Calculated properties

* Al6ZnSiN8 [Pm, no. 6], (010) biaxial strain, ε = -0.75%: PET-OMat-S (machine-learned potential) elastic strain energy 1.339 meV/atom, ⟨σ_∥⟩ (tension positive) -2.784 GPa
* Hf3ZrO8 [I-42m], +3% biaxial strain in the (100) plane: GGA-PBE elastic strain energy 18.43 meV/atom, ⟨σ_∥⟩ (tension positive) 7.974 GPa
* Ag2CO3 [P21/m], -2.4% uniaxial strain along [010]: r²SCAN elastic strain energy 2.275 meV/atom, uniaxial stress σ (positive in tension) -2.296 GPa
* W2S3Te [Imm2], -0.5% uniaxial strain along [100]: PET-OMat-S+D3(BJ) (machine-learned potential) elastic strain energy 0.309 meV/atom, uniaxial stress σ (positive in tension) -0.993 GPa
* SrPbTi2O6 [P4/mmm], +2% biaxial strain in the (001) plane, other dimensions held: r²SCAN+rVV10 elastic strain energy 12.56 meV/atom, ⟨σ_∥⟩ (tension positive) 8.395 GPa
* MoW2N3 [Amm2, no. 38], (010) biaxial strain, ε = +3%: MACE-MPA-0 (machine-learned potential) elastic strain energy 43.32 meV/atom, ⟨σ_∥⟩ (tension positive) 22.26 GPa
* Al4P2AsSb [P-42m], -1.2% uniaxial strain along [110]: GFN1-xTB (tight binding) elastic strain energy 0.808 meV/atom, uniaxial stress σ (positive in tension) -1.043 GPa
* TiNb3Ta2C6 [Pm, no. 6], -2.4% uniaxial strain parallel to [010]: PET-OMat-S (machine-learned potential) elastic strain energy 8.011 meV/atom, uniaxial stress σ (positive in tension) -9.905 GPa
* Ba2PbSnO6 [P4/mmm], +1% uniaxial strain along [110]: PET-OMAD-S (machine-learned potential) elastic strain energy 0.980 meV/atom, uniaxial stress σ (positive in tension) 2.069 GPa
* C14 Laves phase Fe2Ti, (11-20) biaxial strain, ε = -2%: MACE-MPA-0 (machine-learned potential) elastic strain energy 8.433 meV/atom, ⟨σ_∥⟩ (tension positive) -5.300 GPa
* TiFe2BaO6 [R3, no. 146], -1% uniaxial strain parallel to [0001]: rigid-ion Morse (force field) elastic strain energy 0.826 meV/atom, uniaxial stress σ (positive in tension) -2.224 GPa
* orthorhombic TiLa2O5, uniaxial strain ∥ [100]: +2.4%, transverse dimensions constant: r²SCAN elastic strain energy 4.488 meV/atom, uniaxial stress σ (positive in tension) 4.183 GPa
* Zn3SSe2 [P3m1, no. 156], uniaxial strain ∥ [1-100]: +1%, transverse dimensions constant: Stillinger-Weber (force field) elastic strain energy 0.781 meV/atom, uniaxial stress σ (positive in tension) 1.147 GPa
* Sn4S3Se2Te3 [Pm, no. 6], -3.6% uniaxial strain parallel to [010]: r²SCAN (remark: doubtful: it includes the strain energy of another functional's geometry) elastic strain energy 12.59 meV/atom
* VPBr, sheet, in-plane strain: -1%, biaxial: MACE-MPA-0 (machine-learned potential) elastic strain energy 1.458 meV/atom, mean normal membrane stress (tension positive) -0.744 N/m
* Sn2GePb [P3m1, no. 156], -2% uniaxial strain parallel to [0001]: rev-vdW-DF2 (remark: doubtful) elastic strain energy 2.712 meV/atom